First-principles data

N4Nb3Ta (C2, no. 5) / BLYP (remark: doubtful: it includes the strain energy of another functional's geometry) / energy of mixing from NbN and TaN in the I41md structure: -3.007 meV/atom